Computed values

When GaAl4As5 (space group I-4) is calculated with PBE+D3, the mh* (harmonic average over directions) is 0.209 m₀.

When SnHfSiO6 (space group P2) is calculated with PBE (remark: doubtful), the mh* (harmonic average over directions) is 3.040 m₀.

When GaSBr (space group Pmmn, #59) is calculated with LDA (remark: doubtful), the mh* (harmonic average over directions) is 0.646 m₀.

When Ga7AlP2As6 (space group Cm, #8) is calculated with PBE, the mh* (harmonic average over directions) is 0.135 m₀.

We ran PBE+D3(BJ) on SnZn2GeN4 (space group Pc, #7) and found that its mh* (harmonic average over directions) is 0.316 m₀.

When MgGeCSe (space group Pmm2, #25) is calculated with rSCAN (remark: doubtful), the mh* (harmonic average over directions) is 0.591 m₀.

We ran r2SCAN on ilmenite NaSbO3 (space group R-3, #148) (remark: doubtful) and found that its mh* (harmonic average over directions) is 4.293 m₀.

We ran PBE on ZnLiP (space group F-43m, #216) and found that its mh* (harmonic average over directions) is 0.221 m₀.

We ran PBE+D3(BJ) on ordered WS1.5Te0.5 (space group Pmn2_1, #31) and found that its mh* (harmonic average over directions) is 0.826 m₀, its GH is 45.40 GPa, its Hill-averaged Young's modulus is 108.5 GPa and its νH is 0.195.

When a sheet of α-PtO2 (space group P-3m1, #164) (4 layers) is calculated with LDA (VWN), the mh* (harmonic average over directions) is 1.957 m₀.

When LaSi2NbO8 (space group I-4m2) is calculated with r2SCAN, the mh* (harmonic average over directions) is 1.297 m₀, the GH is 67.54 GPa, the Hill-averaged Young's modulus is 180.9 GPa, the C11 is 338.3 GPa, the C12 is 51.64 GPa and the C13 is 126.0 GPa.

We ran LDA on 3R-MoSe2 and found that its mh* (harmonic average over directions) is 0.888 m₀. When MoSe2 (phase not stated) is measured, the hole mass is 0.75 m_e (monolayer, spin-resolved, heavier of two spin-split valence bands).